Calculated properties

## Pd5CaP (P4/mmm)
r²SCAN results
unscreened plasma energy of free electrons: 3.92 eV
least unscreened plasma energy over polarisations: 3.76 eV
lowest plasmon: 6.16 eV
interband onset: 0.33 eV
sunlight absorbed by an opaque piece: 45 %
daylight through a 10 nm film: 23 %